DFT results

When unstrained SZn (wurtzite, P63mc) is measured, the hole mass is 0.6 m_e. With DFT (r2SCAN), we obtain for 8H-SZn (biaxially strained by +2.4% in the (0001) plane) a directionally averaged hole effective mass (harmonic mean) of 0.419 m0, a ΔE vs. the undeformed cell of 10.92 meV/atom and a ⟨σ∥⟩ (tension positive) of 3.665 GPa.
Calculations on monoclinic InSc₃O₆ (indium scandium oxide) in Cm with DFT (PBE) yield a directionally averaged hole effective mass (harmonic mean) of 2.789 m0.
With PBE+D3, we obtain for rhombohedral AgNaF₂ (silver sodium fluoride) in R3̄m (remark: doubtful) a directionally averaged hole effective mass (harmonic mean) of 4.882 m0.
Calculations on orthorhombic Na₃LiZn₂S₄ (sodium lithium zinc sulfide) in Imm2 (under uniaxial strain of +2.4% in the [100] direction) with DFT (r2SCAN) (remark: doubtful) yield a directionally averaged hole effective mass (harmonic mean) of 0.699 m0.
With DFT (LDA), we obtain for rhombohedral ScInGa₂O₆ (scandium indium gallium oxide) in R3 (remark: doubtful) a directionally averaged hole effective mass (harmonic mean) of 1.901 m0.
Calculations on monoclinic S₃Sb₂Sc₂Te₃ in Cm with DFT (LDA) yield a directionally averaged hole effective mass (harmonic mean) of 0.384 m0.
With DFT (r2SCAN), we obtain for rhombohedral Hf₂ZrTiO₈ (hafnium zirconium titanium oxide) in R3m (under 8 GPa pressure) a directionally averaged hole effective mass (harmonic mean) of 0.744 m0.
With LAK, we obtain for YLuO3 in P3m1 (-1.5% biaxial strain in the (0001) plane) a directionally averaged hole effective mass (harmonic mean) of 0.953 m0, a ΔE vs. the undeformed cell of 6.191 meV/atom and a ⟨σ∥⟩ (tension positive) of -4.950 GPa.